Computed values

Calculations on an O atom (neighbours Ga at 1.79 Å (which has 4 O), Ga at 1.82 Å (4 O), In at 2.55 Å (4 O); 2.3 Å from the defect) at an O vacancy (charge 0; the missing O was bonded to 2 In and 1 Ga; nearest metals In at 1.0 Å, In at 2.2 Å, Ga at 2.9 Å, Ga at 3.4 Å and Zn at 3.7 Å) in a-InGaZnO$_4$ (cooling rate 270 K/ps) with HSE06 ΔSCF on r²SCAN geometries (remark: not checked against measurements; a learned potential made the glass; the structure isn't a minimum in HSE06) yield a core-level O 1s binding-energy shift (relative to its element's mean in the defect-free film) of -0.12 eV. Calculations on an O atom (in a molecule with no bond to the surface; bonded to C; one of 6 alike) of intact adsorbed dicobalt hexacarbonyl tert-butylacetylene on amorphous SiO$_2$ bearing 4.1 silicon-bound CH$_3$ groups per square nanometer (coverage 0.69 per nm²) with HSE06 ΔSCF on r²SCAN+rVV10 geometries (remark: not checked against measurements; one small patch, and a learned potential made the glass) yield a core-level O 1s binding-energy shift (relative to O bonded to C in gaseous CCTBA) of -1.02 eV.